Calculated properties

cristobalite-type GeO2 [#92], neutral H interstitial defect, 24-site supercell, μ_Ge at the Ge-rich limit / LDA (remark: doubtful: it includes the strain energy of another functional's geometry) / E_f: 0.9 eV
L12 VRh3, substitutional Cu impurity at the vanadium site, 1 of 8 replaced / r2SCAN / DOS within ~0.4 eV of EF: 0.772 states/eV per atom
orthorhombic ZrSi2C3 [#25] / HSE06 / calculated largest Eg near the Fermi energy: 0.846 eV / calculated energy gap between occupied and unoccupied states: 0.846 eV
tetragonal CoNi3Cu4 [#115], substitutional Mn impurity at the Co site, 1 of 4 replaced / PBEsol / substitution energy: -0.5 eV
Sr2Zn3O5, (010) film, about 8 Å thick (on the ordered crystal's own axes), with Hg for the outermost Zn / r2SCAN / E_vac − E_VBM: 4.6 eV
hexagonal Ni6In2SnSb [#187], neutral vacant Ni site (next to 3 In, 5 Ni and 3 Sn), cell size N_atoms = 30 / vdW-DF2 / DOS within ~0.4 eV of EF: 0.768 states/eV per atom
monoclinic V3Co7 [#12], (100) surface, 6.2 Å slab / r2SCAN (remark: doubtful) / DOS within ~0.2 eV of EF: 0.630 states/eV per atom / spin polarization P close to the Fermi level: -74.85 % / maximum local spin moment: 1.961 μB
orthorhombic Rb2KOCl [#63], (110) surface, 11.8 Å slab / HSE06 / calculated direct band gap: 1.777 eV
monoclinic AlSCl [#11] / HSE06+D3(BJ) / calculated largest Eg near the Fermi energy: 4.949 eV / calculated energy gap between occupied and unoccupied states: 4.949 eV
PbClBr [Pnma], (001) surface, 13.7 Å film / HISS / E_vac − E_VBM: 7.7 eV
wurtzite AlN [P63mc], Ni substituting for Al, 1 in 36 / BEEF-vdW / total spin moment ms of the cell: 3.001 μB / maximum local spin moment: 1.668 μB
triclinic Zr2TaSe6 [#2], substitutional Br impurity at the Se site (next to 2 Ta and 1 Zr), 1 of 24 replaced / rVV10 / substitution energy: -0.8 eV